Calculated properties

Task: estimate the WC result for TaMo5 [P2/m].
Answer: density of states within about 0.2 eV of the Fermi level 0.503 states/eV per atom

Q: What does LDA (VWN) give for W<sub>3</sub>GeSi<sub>2</sub> [P4/mmm, No. 123]?
A: The density of states within about 0.2 eV of the Fermi level is 0.948 states/eV per atom.